Task: estimate the r2SCAN meta-GGA result for P on the Si site of a Si dangling bond with back bonds to two C and one N, near the interface of nitrided SiO2 on (11-20) 4H-SiC (0.7 Å from interface 1, 4H-SiC side) (remark: one site in one model; the same calculation in HSE06 missed its lab check).
Answer: (+1/0) charge transition level above the VBM of 4H-SiC 0.24 eV